Simulation summary

We ran PBEsol on MgMnPt2N (space group P4/mmm) (remark: not the ground state) and found that its atomic volume is 13.6 Å^3/atom.
When Sb2Ga2SSe5 (space group Cm) is calculated with HSE06+D3, the calculated energy band gap is 0.80 eV.
We ran HSE06 on α-mercury (space group R-3m) and found that its electronic density of states near the Fermi level (within about 0.2 eV) is 0.283 states/eV per atom, its C11 is 30.08 GPa, its C12 is 19.86 GPa, its C13 is 21.00 GPa, its C33 is 16.80 GPa and its C44 is 9.67 GPa. In the lab, Hg (R-3m) shows a C11 of 36 GPa (rhombohedral, single crystal, 83 K, adiabatic), a C12 of 28.9 GPa (rhombohedral, single crystal, 83 K, adiabatic), a C13 of 30.3 GPa (rhombohedral, single crystal, 83 K, adiabatic), a C33 of 50.5 GPa (rhombohedral, single crystal, 83 K) and a C44 of 12.9 GPa (trigonal, single crystal, solid mercury).
When Mn6Cu2In (space group Immm) is calculated with PBEsol (remark: not the ground state; doubtful), the min. optical phonon freq. at Γ (imag. as negative) is 124.8 cm-1.